Simulation summary

With r2SCAN+rVV10, we obtain for an N atom (bonded to N) of intact adsorbed N2O on surface-hydroxylated m-ZrO2(-111) (4.5 OH_br/nm²) (coverage 0.75 per nm²) a N-N bond distance of 1.12 Å and a perpendicular height above the outermost heavy atom of the adsorbate-free substrate of 2.1 Å.
Calculations on a N-for-O substitution neighboring a N-for-O substitution in cubic indium sesquioxide (charge +2, C2 symmetry) with DFT (r2SCAN) yield a bond length r(N–N) in the defect center of 1.292 Å and a total spin magnetic moment of 2 Bohr magnetons.
Calculations on a B-for-Al substitution neighboring a native N interstitial in wurtzite aluminium nitride (charge +3, Cs symmetry) with RPBE at r2SCAN's lattice (remark: the structure may be metastable in r2SCAN) yield a shortest N–N bond length at the defect of 1.312 Å and an average distance between the defect B atom and 3 neighboring N atoms of 1.464 Å.